DFT-LDA run on P42/nmc-phase HfO2 with 6.25% Al and 6.25% Y cation substitution, compensated by vacancies on 3.12% of the O sites, relaxed lattice parameters and positions (zero stress), one Hf28Al2Y2O62 SQS, no configurational averaging (remark: not checked against measurements; the tetragonal cell is distorted, and is tetragonal only on average) finished: mean high-frequency relative permittivity = 4.96
HSE06 ΔSCF on r²SCAN geometries run on 2H-tungsten(IV) selenide (P63/mmc, #194), P-N pair (P(Se)–N(Se)), 2H polytype, at the measured lattice, charge 0, atom: W with 1 N at 1.98 Å, 1 P at 2.43 Å and 4 Se at 2.55 to 2.58 Å, 2.0 Å from the defect (remark: such values missed their lab check, which had only other elements) finished: change in tungsten 4f binding energy from its perfect-crystal value = 0.05 eV